First-principles data

Within transition-state theory on optB88-vdW//r²SCAN+rVV10, tetrakis(ethylmethylamido)hafnium adsorbed on NH2-terminated α-cristobalite SiO2(101) (4.9 NH2/nm²) (10 Pa gas pressure, 1.63 nm² cell) (remark: not checked against measurements; the slab has a lower form; the surface is metastable, as it has a lower form) is found to have a log10 of the fractional coverage of physisorbed or chemisorbed intact molecules in equilibrium with the gas at 250 °C, not counting reactions of -7.5.
HfCl4 adsorbed on a full inhibitor layer of phenylphosphonic acid (bound by PhPO3H2 → PC6H6O3* + ½ H2; 2.0 per nm²) on clean W(110) (10 Pa gas pressure, 1.48 nm² cell) was studied in transition-state theory on optB88-vdW//r²SCAN+rVV10 (remark: not checked against measurements; with estimated vibrations), where its log10 of the fractional coverage of physisorbed or chemisorbed intact molecules in equilibrium with the gas at 250 °C, not counting reactions equals -2.0.
Within transition-state theory on rev-vdW-DF2//r²SCAN+rVV10, tetrakis(dimethylamido)hafnium adsorbed on a full inhibitor layer of dichlorodimethylsilane (bound by SiMe2Cl2 + H* → SiC2H6Cl* + HCl; 3.3 per nm²), less one molecule per cell, on a-HfO2 with a surface OH coverage of 6.7 per nm² (10 Pa gas pressure, 1.19 nm² cell) (remark: not checked against measurements; one patch of a glass that a learned potential made; with estimated vibrations) is found to have a log10 of the fractional coverage of physisorbed or chemisorbed intact molecules in equilibrium with the gas at 250 °C, not counting reactions of -10.3.
Tris(cyclopentadienyl)lanthanum adsorbed on a full inhibitor layer of butanethiol (bound by BuSH → C4H9S* + ½ H2; 5.6 per nm²) on bare TiN(100) (1.78 nm² cell, gas at 10 Pa) was studied in transition-state theory on r²SCAN+rVV10 (remark: not checked against measurements; the reference layer relaxed to a lower form; with estimated vibrations), where its log10 of the fractional coverage of physisorbed or chemisorbed intact molecules in equilibrium with the gas at 250 °C, not counting reactions equals -7.6.